Within HSE06 hybrid DFT, the complex formed by an Al-on-Zn substitution and a vacancy on the Zn sublattice (Al_Zn–V_Zn) in ZnGaInO4 (space group P2/m) (ordered alloy) is found to have a total magnetic moment in charge state -1 of 0 Bohr magnetons.
InTe3 (space group Cmcm) was studied in r²SCAN+rVV10, where its energy of exfoliation equals 24.8 meV/Å², its exfoliation energy E_exf equals 60 meV per atom, its density of states D(E_F) of the free-standing layer equals 0.26 per eV per atom, its work function of the layer equals 4.86 eV and its vertical distance between the top and bottom atoms of a layer equals 9.40 Å.
A Li-on-Ba antisite (Li_Ba) in BaLiAs (space group P-6m2) (growth conditions giving the lowest defect formation energy) was studied in r²SCAN+rVV10 with HSE06 band edges, where its formation energy E_f of the defect with charge +3 for a Fermi level at the top of the valence band equals 2.35 eV, its formation energy E_f of the defect with charge 0 for a Fermi level at the top of the valence band equals 2.20 eV and its formation energy E_f of the defect with charge -1 for a Fermi level at the top of the valence band equals 2.21 eV.
A self-trapped hole in Mg2Mo3O8 (space group P63mc) was studied in r2SCAN meta-GGA, where its polaron self-trapping energy equals 0.42 eV, its energy level above the valence band maximum equals 0.96 eV, its lattice distortion energy equals 0.54 eV and its hopping barrier equals 0.12 eV.
A Sn-on-Se substitution (Sn_Se) in 2H-WSe2 was studied in r²SCAN+rVV10 with HSE06 band edges, where its zero-phonon line (ZPL) for electron capture at q = 0 equals 0.87 eV, its relaxation energy for electron capture in charge state 0 equals 0.14 eV, its average phonon energy for electron capture in charge state 0 equals 18 meV, its lower bound to the Huang-Rhys S factor for electron capture at a centre in charge state 0 equals 7.8, its configuration-coordinate crossing-point barrier for electron capture by the 0 charge state equals 0.97 eV and its emission peak energy for radiative electron capture in charge state 0 equals 0.73 eV.
AgRuF7 (space group P21/c) was studied in r²SCAN+rVV10, where its energy of exfoliation equals 17.3 meV/Å², its exfoliation energy E_exf equals 31 meV per atom, its exfoliation energy of the unrelaxed monolayer equals 22.8 meV/Å², its monolayer ionization potential equals 8.85 eV and its electron affinity of the monolayer equals 8.00 eV.
Within HSE06 hybrid DFT, a Co-on-La substitution (Co_La) in tetragonal LaOF (space group P4/nmm) is found to have an E(2-/3-) - E_VBM of 5.81 eV, an E_CBM - E(2-/3-) of 0.55 eV, an E(3-/4-) - E_VBM of 6.21 eV and an E_CBM - E(3-/4-) of 0.16 eV.
A vacancy on the Se sublattice (V_Se) in Pt2TlSe3 (space group P-3m1) was studied in r²SCAN with HSE06 band edges (remark: further charges may be stable), where its unpaired-electron count n_unp at a net charge of 0 equals 0.00 and its unpaired-electron count n_unp at a net charge of -1 equals 1.
the β-Gd2B4O9 (100) surface (terminated by half a layer of B, with O beneath, from the bulk band edges) was studied in r2SCAN meta-GGA, where its conduction band minimum below the vacuum level equals 1.89 eV.
Within r2SCAN meta-GGA, a neutral vacancy on the Se sublattice (V_Se) in CuLaOSe (space group P4/nmm) (under selenium-rich conditions) is found to have an E_form of 2.85 eV.
Within r²SCAN with HSE06 band edges, Si on Ga's site in BaGa4O7 (space group Pmn21) (site 4b at 0.12 0.68 0.5, in the growth that favours it most) is found to have a formation energy E_f of the defect with charge +1 for a Fermi level at the top of the valence band of -3.59 eV, a formation energy E_f of the defect with charge 0 for a Fermi level at the top of the valence band of 0.96 eV and a formation energy E_f of the defect with charge -1 for a Fermi level at the top of the valence band of 5.97 eV.
A Be-on-Ge antisite (Be_Ge) in BeGeN2 (space group Pna21) was studied in r²SCAN with HSE06 band edges (remark: further charges may be stable), where its zero-phonon line (ZPL) for electron capture at q = -1 equals 3.46 eV, its relaxation energy for electron capture in charge state -1 equals 1.01 eV, its average phonon energy for electron capture in charge state -1 equals 70 meV, its lower bound to the Huang-Rhys S factor for electron capture at a centre in charge state -1 equals 14.5, its configuration-coordinate crossing-point barrier for electron capture by the -1 charge state equals 1.49 eV and its emission peak energy for radiative electron capture in charge state -1 equals 2.45 eV.